revPBE gives a sheet of InGa5Se6 (remark: doubtful: it includes the strain energy of another functional's geometry) a ΔE_mix vs. isostructural 2D InSe and 2D GaSe of 7.858 meV per atom.